DFT results

Q: What does DFT (r2SCAN) give for TiPd₆Zn₅ [P2/m, No. 10]?
A: The volume-normalised absorption cross-section of a small spherical particle in water over 400–700 nm is 15 μm²/μm³ and the volume-normalised absorption cross-section of a small spherical particle in water over 700–1350 nm is 4.4 μm²/μm³.